Simulation summary

trigonal Ti2Ta3Mo4 [P-3m1], (11-20) surface
functional: r2SCAN
E_ads(O) from r2SCAN: -2.838 eV

monoclinic NaCuTe2 [P21/c]
functional: r2SCAN+rVV10
shear modulus μ: 16 GPa
E-modulus: 42 GPa

Ti6Ga2C [P-3m1]
functional: PBEsol
cell volume per atom: 14.7 Å3/atom

triclinic Ca7Sc16RhSe32 [P-1]
functional: HSEsol
remark: the magnetic order is undecided
highest magnetic moment on any atom: 0.74 μ_B
spontaneous magnetization: 0.01 T

Ba2VS4 [Pnma]
functional: r2SCAN+rVV10
cell volume per atom: 26.4 Å3/atom

cristobalite-type BAsO4 [I-4]
functional: HSE06
theoretical min. direct gap: 7.42 eV
theoretical E_gap with SO coupling: 6.96 eV
density: 3.56 g/cm3
formation energy with respect to competing phases: -73 meV atom⁻¹
measured: density = 3.642 g/cm³

monoclinic Cu2HfSe3 [Cc]
functional: r2SCAN
density: 6.56 g/cm3
formation energy with respect to competing phases: 150 meV atom⁻¹
cohesive energy: 4.35 eV per atom

VNi47Ge16 [I4/mmm]
functional: PBEsol
bulk modulus B_0: 218 GPa

orthorhombic Sr4IrZn3 [Pmm2]
functional: r2SCAN
density: 5.20 g/cm3
formation energy with respect to competing phases: 27 meV atom⁻¹
cohesive energy: 2.59 eV per atom
N(E_F): 0.62 per eV per atom

La3TlO [Pm-3m]
functional: r2SCAN+rVV10
density: 8.17 g/cm3
formation energy with respect to competing phases: -59 meV atom⁻¹
cohesive energy: 5.13 eV per atom
N(E_F): 0.57 per eV per atom

rhombohedral Hf2V3Co [R-3m], (11-23) surface, non-spin-polarized
functional: r2SCAN
γ_surf: 2.65 J/m^2

Heusler Co2NbAl [Fm-3m]
functional: r2SCAN, from the Fermi surface
mean intraband plasma frequency: 3.03 eV

tetragonal Nd2MgNi2 [P4/mbm], (100) surface, non-spin-polarized
functional: r2SCAN
γ_surf: 1.15 J/m^2

orthorhombic Y3C [Immm]
functional: r2SCAN+D4
ΔH_f: -0.27 eV per atom

rock-salt YBi
functional: r2SCAN+rVV10
elongation ratio of the Wulff shape: 1
flatness of the Wulff construction: 1
percentage of total facet area from the dominant form in the equilibrium morphology: 100 %
Wulff-averaged surface energy: 0.688 J/m^2
ΔE_f (5 nm particle): -0.941 eV per atom
sphericity of the Wulff shape: 0.81

orthorhombic Ca3Pt2P3 [Cmcm]
functional: r2SCAN
bulk modulus B_0: 81 GPa